Simulation summary

Task: estimate the HSE06 result for the (10-10) AlSiO3 surface in P-31m (12.3 Å film).
Answer: calculated smallest direct gap 5.152 eV

Q: What does r2SCAN give for the (11-20) surface of Hf4AuSnN2 in P-6m2 (4.8 Å film)?
A: The work function is 3.55 eV.